a Pca2_1 HfO2 (100) slab in vacuum (2 cation layers) (c as the polar axis, uptake of 2 H2O per surface in a 25 Å² cell) was studied in HSE06 on r2SCAN+rVV10 geometries (remark: this method missed its lab check; sensitive to the arrangement of H; the k-mesh can miss a band edge), where its ionisation energy (from the bulk band edge, mean of both faces) equals 6.84 eV. Within r2SCAN+rVV10, a free-standing Hf0.5Zr0.5O2 slab (parent phase: monoclinic P21/c, orientation: (010), cation layers: 6) (Hf and Zr on alternating planes, each surface covered with 1 HF per 27 Å² cell) (remark: the same calculation in HSE06 missed its lab check; sensitive to the arrangement of H; the k-mesh can miss a band edge) is found to have an ionisation energy (from the bulk band edge, mean of both faces) of 7.84 eV. Within one-shot HSE06 on r2SCAN+rVV10 orbitals and geometries, a T-phase (P42/nmc) ZrO2 (112) film with 3 layers of metal ions and vacuum on both sides (clean slab with symmetry constraints, indexed to a 3.6 × 3.6 × 5.2 Å bulk cell) (remark: not checked against measurements; keeps its phase only while its symmetry is held; the k-mesh can miss a band edge) is found to have an ionisation energy (mean of both faces) of 6.67 eV, an electron affinity (mean of both faces) of 1.71 eV and a theoretical band gap (counting any surface states) of 4.96 eV.